First-principles data

r²SCAN+rVV10 run on tetragonal NaBaAgSnSe4 in I-4 finished: electron mass (in the ab plane) = 0.25 m_e, electron mass (along c) = 0.34 m_e
r²SCAN+rVV10 run on monoclinic Y4BiAs2Se in P2/m finished: shear modulus = 50.7 GPa, Young's modulus = 125 GPa, Poisson ratio = 0.23, density = 6.36 g/cm³, hydrostatic bulk modulus = 77.2 GPa, universal anisotropy index = 0.74